DFT results

Al (space group Fm-3m), dissolved Ga; optB86b-vdW on r2SCAN geometries (remark: the same calculation in r2SCAN missed its lab check on differences between solutes); equilibrium vacancy-mechanism diffusion activation energy Q, measured from its lowest-energy site 1.02 eV
Zr (space group P6$_3$/mmc), calcium impurity atoms dissolved; RPBE on r2SCAN geometries (remark: the same calculation in r2SCAN missed its lab check on differences between solutes); equilibrium vacancy-mechanism diffusion activation energy Q, measured from its lowest-energy site 2.57 eV